formula & system & method & remark & quadrupole coupling constant C_Q of ¹¹⁵In [MHz] \\
\hline
a-InGaZnO$_{4}$ & In atom (bonded to 5 O; to 6 O without the defect; 2.43 Å from the defect) at an O vacancy (charge +2; the missing O was bonded to 2 In and 1 Zn; nearest metals Zn at 2.1 Å, In at 2.2 Å, In at 2.4 Å, Ga at 3.1 Å and Ga at 3.4 Å) & HSE06 on r²SCAN geometries & such values missed their lab check, which had only other elements; a learned potential made the glass & 234 \\